First-principles data

When KPaTiO5 (space group C2/c) is calculated with HSE06, the computed least direct gap is 5.21 eV, the computed band gap with spin-orbit coupling is 4.93 eV and the computed least direct gap with spin-orbit coupling is 4.93 eV.
We ran HSE06 on Rb2WBr2F4 (space group I4/mmm) and found that its computed least direct gap is 2.50 eV.
We ran HSE06 on C2H6MgO6 (space group Pbca) and found that its computed least direct gap is 6.93 eV and its computed band gap with spin-orbit coupling is 6.93 eV.
When Cs2Ac2PaSe6 (space group C2/m) is calculated with HSE06, the computed least direct gap is 2.34 eV.